{"formula": "gas-phase reaction Hf(CH3O)(MeCp)2(CH3) + cyclo[NHSiH2NHSiH2] → Hf(NHSiH2NHSiH2OCH3)(MeCp)2(CH3)", "case": "second reactant: a molecular model of a silazane ring of two Si; surface modeled: silicon nitride", "xc": "ωB97X-D3(BJ)", "Hirshfeld (stockholder) charge of hafnium in the product [e]": 0.55, "Hirshfeld (stockholder) charge on the silicon atom at the site of reaction in the product [e]": 0.41}
{"formula": "gas-phase reaction HfCpCl3 + SiH3OSiOSiH3 → Hf(SiCl(OSiH3)2)CpCl2", "case": "second reactant: a molecular model of a twofold Si, which is a silylene; surface modeled: silica", "xc": "ωB97X-D3(BJ)", "Hirshfeld (stockholder) charge of hafnium in the product [e]": 0.50, "Hirshfeld (stockholder) charge on the silicon atom at the site of reaction in the product [e]": 0.31}
{"formula": "gas-phase reaction HfCp2Cl2 + Si(O)(OSiH3)2 → Hf(OSi(OSiH3)2(cyclo[CHCHCHCHCH]))CpCl2", "case": "second reactant: a molecular model of a silanone, which is an Si=O; surface modeled: silica", "xc": "ωB97X-D3(BJ)", "Hirshfeld (stockholder) charge of hafnium in the product [e]": 0.63, "Hirshfeld (stockholder) charge on the silicon atom at the site of reaction in the product [e]": 0.55}